r2SCAN with spin–orbit coupling gives p-type carriers in BaPdF4 in I4/mcm, tetragonal (remark: The undoped crystal's own electrons and holes change the coefficient by 10 μV/K or more up to 10¹⁸ per cm³ at 900 K, and the second set's often at heavier doping and lower temperature too. Those values hang on the gap, and on giving electrons and holes the same relaxation time. r2SCAN usually makes a gap too narrow. HSE06 gives these bands a gap of 3.75 eV; The holes are so heavy that they may hop rather than move in bands, which the calculation assumes) a Seebeck coefficient at 900 K (doping 1e+18 per cm³) of 838 μV/K, a Seebeck coefficient at 900 K (doping 1e+19 per cm³) of 653 μV/K, a Seebeck coefficient at 900 K (doping 1e+20 per cm³) of 454 μV/K and a Seebeck coefficient at 900 K (doping 1e+21 per cm³) of 253 μV/K.